First-principles data

With DFT-HSE06, we obtain for the (100) surface of Pd7GaAs2 (I4/mmm) (7.9 Å film) (remark: doubtful: it includes the strain energy of another functional's geometry) a surface energy of 1.0 J/m².